Compound  Space group  Theory  Result
GdSbI6  C2  r2SCAN+rVV10  hole effective mass at 5 degrees from the direction perpendicular to the bc plane 0.83 m0; effective mass of holes at 5° to the c-axis 1.6 m0; b-axis hole effective mass 2.0 m0
C7H13NO4  Pc  r2SCAN+rVV10  b-axis hole effective mass 3.6 m0; effective mass of holes at 4° to the c-axis 9.5 m0; hole effective mass at 4 degrees from the direction perpendicular to the bc plane 38 m0
Ca2LiSiN3  P2_1/c  r²SCAN  hole mass 9° off [101] 2.6 m0; b-axis hole effective mass 5.5 m0; hole eff. mass (21° from a) 10 m0
Rb2Cr2O7  C2/c  r²SCAN  b-axis hole effective mass 21 m0; hole effective mass at 2° from the normal to the ab plane 21 m0
MoTaSr2O6  I4/m  r2SCAN+U  hole effective mass mh* in the (001) plane 2.2 m0
HfLiKF6  P-31c  r²SCAN  hole effective mass mh* in the (001) plane 32 m0
AgHg2AlSe4  I-42m  r2SCAN+rVV10  hole effective mass mh* in the (001) plane 1.1 m0; m*h,∥c 1.1 m0
BaLi2Se2  I4/mmm  r²SCAN  hole effective mass mh* in the (001) plane 2.3 m0; m*h,∥c 0.37 m0
Zr2EuPbO6  Imm2  r²SCAN  m*h,∥c 21 m0
LaFrS2  P6_3/mmc  r2SCAN+rVV10  hole effective mass mh* in the (001) plane 3.3 m0; m*h,∥c 2.2 m0
NpZnKS3  Cmcm  r2SCAN+rVV10  mh* along a 0.33 m0; b-axis hole effective mass 22 m0; m*h,∥c 40 m0
TiSrRbBr6  Cc  r2SCAN+U+rVV10  b-axis hole effective mass 8.7 m0; hole mass 10° off [101] 9.3 m0; hole eff. mass (20° from a) 20 m0
K2NaRhCl6  P-3m1  r2SCAN+rVV10  hole effective mass mh* in the (001) plane 4.5 m0; m*h,∥c 7.9 m0
Ti2NiAg2S6  P-31m  r²SCAN  hole effective mass mh* in the (001) plane 1.4 m0; m*h,∥c 5.1 m0
HfMgN2  I4_1/amd  r²SCAN  hole effective mass mh* in the (001) plane 0.60 m0; m*h,∥c 0.72 m0
SrCF  C2/m  r²SCAN  mh* along a 8.7 m0; b-axis hole effective mass 14 m0
AuFr2Br  R-3m  r2SCAN+rVV10  hole effective mass mh* in the (001) plane 2.3 m0; m*h,∥c 6.2 m0
CaCe2Se2F4  I4/mmm  r²SCAN  hole effective mass mh* in the (001) plane 2.8 m0
AgBa3SbO6  R-3c  r²SCAN  hole effective mass mh* in the (001) plane 5.5 m0; m*h,∥c 1.6 m0
Ga5CuTe8  P-42m  r2SCAN+rVV10  hole effective mass mh* in the (001) plane 0.49 m0; m*h,∥c 1.4 m0
Ca2Fr3H7  I4/mmm  r²SCAN  hole effective mass mh* in the (001) plane 0.84 m0; m*h,∥c 16 m0
SnInBiO6  P4_2nm  r²SCAN  hole effective mass mh* in the (001) plane 1.6 m0; m*h,∥c 2.1 m0
Cd2Cs6O5  Cm  r2SCAN+rVV10  hole mass 21° off [101] 2.8 m0; hole mass 21° off [10−1] 13 m0; b-axis hole effective mass 37 m0
AgGaSnTe4  I-4  r2SCAN+rVV10  hole effective mass mh* in the (001) plane 0.42 m0; m*h,∥c 0.53 m0
Ga4InCuSe8  P-42m  r2SCAN+rVV10  hole effective mass mh* in the (001) plane 0.89 m0; m*h,∥c 15 m0
Na3Y2CrO6  C2/m  r2SCAN+U  hole mass 15° off [10−1] 4.7 m0; hole mass 16° off [101] 7.8 m0; b-axis hole effective mass 12 m0
NH4PH2Se2  Cmme  r2SCAN+rVV10  b-axis hole effective mass 0.29 m0; m*h,∥c 0.59 m0; mh* along a 16 m0
PaYSe4  C2/m  r2SCAN+rVV10  hole effective mass at 5° from the normal to the ab plane 0.41 m0; b-axis hole effective mass 0.64 m0; hole eff. mass (5° from a) 2.0 m0
KFeF3  Cmmm  r2SCAN+U  m*h,∥c 42 m0
PdCrGeO6  P42nm  r²SCAN  hole effective mass mh* in the (001) plane 9.7 m0; m*h,∥c 16 m0
ordered Na0.8Li0.2At  R-3m  r2SCAN+rVV10  hole effective mass mh* in the (001) plane 1.7 m0; m*h,∥c 2.0 m0
C13H12O6  P2_1  r2SCAN+rVV10  mh* along a 1.8 m0; b-axis hole effective mass 6.6 m0